First-principles data

rock-salt OSr [No. 225], Y dopant on a Sr site, in the growth that favours it most
functional: r²SCAN with HSE06 band edges
defect formation energy ΔHD,q (q = +1, EF = EV): -3.92 eV
defect formation energy ΔHD,q (q = 0, EF = EV): 0.85 eV